the Zr(OH)2 + Cl⁺ + 2e⁻ channel in the electron ionization of gas-phase ZrCl(OH)2 was studied in ωB97M-V//ωB97X-D3(BJ) (remark: not checked against measurements; a ground state's spin is unsure), where its thermochemical threshold energy at 0 K equals 18.50 eV. the TaCl(NH2) + Cl⁻ channel of DEA to gaseous TaCl2(NH2) was studied in r2SCAN-D4//ωB97X-D3(BJ) (remark: not checked against measurements; a ground state's spin is unsure), where its thermochemical threshold energy at 0 K equals 1.47 eV. the MoO + Cl⁻ channel of DEA to gaseous MoOCl was studied in CCSD(T)//ωB97X-D3(BJ) (remark: not checked against measurements; some of this molecule's thresholds have a large triples correction), where its thermochemical threshold energy at 0 K equals 1.23 eV. Within PBE0-D3(BJ)//ωB97X-D3(BJ), the gas-phase dissociative ionization e⁻ + Ir(hfac)(CO)2 → Ir(CO)2⁺ + hfac + 2 e⁻ (hfac: hexafluoroacetylacetonato) (remark: not checked against measurements; a ground state's spin is unsure) is found to have a thermochemical threshold energy at 0 K of 13.15 eV. Within CCSD(T)//ωB97X-D3(BJ), the gas-phase ion-pair formation e⁻ + GeH2(PMe3) → GeH(PMe3)⁺ + H⁻ + e⁻ (remark: not checked against measurements) is found to have a thermochemical threshold energy at 0 K of 8.40 eV. the gas-phase ion-pair formation e⁻ + EtSH → C2H5⁺ + SH⁻ + e⁻ (parent molecule: ethanethiol) was studied in r2SCAN-D4//ωB97X-D3(BJ) (remark: not checked against measurements), where its thermochemical threshold energy at 0 K equals 8.96 eV. Within PBE0-D3(BJ)//ωB97X-D3(BJ), electron-impact ion-pair formation from gas-phase SiFCl2 giving SiFCl⁺ and Cl⁻ (remark: not checked against measurements) is found to have a thermochemical threshold energy at 0 K of 9.35 eV. the formation of the La(OH)2⁺/OH⁻ ion pair in electron collisions with free La(OH)3 molecules was studied in PBE0-D3(BJ)//ωB97X-D3(BJ) (remark: not checked against measurements), where its thermochemical threshold energy at 0 K equals 8.39 eV. the gas-phase dissociative ionization e⁻ + GaO(OH) → Ga(OH)⁺ + O + 2 e⁻ was studied in B2GP-PLYP-D3(BJ)//ωB97X-D3(BJ) (remark: not checked against measurements), where its thermochemical threshold energy at 0 K equals 12.85 eV. the gas-phase dissociative ionization e⁻ + CH3C≡CH → C2H⁺ + CH3 + 2 e⁻ (parent molecule: propyne) was studied in r2SCAN-D4//ωB97X-D3(BJ), where its thermochemical threshold energy at 0 K equals 16.53 eV. the gas-phase dissociative ionization e⁻ + AlMeF2 → AlF2 + CH3⁺ + 2 e⁻ was studied in B2GP-PLYP-D3(BJ)//ωB97X-D3(BJ) (remark: not checked against measurements), where its thermochemical threshold energy at 0 K equals 13.33 eV. Within PBE0-D3(BJ)//ωB97X-D3(BJ), the gas-phase dissociative electron attachment e⁻ + InMe2(NMe2) → InMe2 + NMe2⁻ (remark: not checked against measurements) is found to have a thermochemical threshold energy at 0 K of 2.14 eV. the gas-phase dissociative ionization e⁻ + SnCl2(OtBu) → SnCl2⁺ + OtBu + 2 e⁻ was studied in r2SCAN-D4//ωB97X-D3(BJ) (remark: not checked against measurements), where its thermochemical threshold energy at 0 K equals 11.27 eV. the GeI + I⁺ + 2e⁻ channel in the electron ionization of gas-phase GeI2 was studied in PBE0-D3(BJ)//ωB97X-D3(BJ) (remark: not checked against measurements), where its thermochemical threshold energy at 0 K equals 13.10 eV. the gas-phase ion-pair formation e⁻ + Te(tBu)F → TeF⁻ + tBu⁺ + e⁻ was studied in r2SCAN-D4//ωB97X-D3(BJ) (remark: not checked against measurements), where its thermochemical threshold energy at 0 K equals 6.60 eV. dissociative electron ionisation of an isolated BCl(NH2)2 molecule into B(NH2)2⁺, atomic chlorine and 2 outgoing electrons was studied in B2GP-PLYP-D3(BJ)//ωB97X-D3(BJ) (remark: not checked against measurements), where its thermochemical threshold energy at 0 K equals 11.01 eV.